DFT results

Within WC, HfZrSi2 [P21/m] (+1% biaxial strain in the (001) plane, other dimensions held) is found to have a theoretical band gap of 0.00 eV. In5AlAs6 [P-4m2] was studied in PBEsol, where its E_f equals -0.23 eV per atom. Within CHGNet 0.3.0 (machine-learned potential), Fe2Co3PtNi2 [Pmmm] (-1% biaxial strain in the (001) plane) is found to have a volume of 11.6 Å³ per atom. Within PET-OMAD-S (machine-learned potential), HfZr2TaN4 [P3m1] is found to have a stiffness matrix element C44 of 134.3 GPa, a Poisson's ratio (Voigt–Reuss–Hill average) of 0.258, a polycrystalline longitudinal sound velocity of 6.368 km/s, a polycrystalline shear wave velocity of 3.636 km/s and a Θ_D (elastic) of 536.5 K.